Experimentally, Ge (Fd-3m) has a surface energy of 1.06 J/m² ({111} implied).
Q: What does PBEsol give for the (0001) face of hexagonal germanium in P6₃/mmc, #194 (5.0 Å film) (remark: doubtful)?
A: The surface energy is 0.36 J/m2.

Task: estimate the PBE result for MgAg2 in C2/m.
Answer: density of states within about 0.2 eV of the Fermi level 0.268 states/eV per atom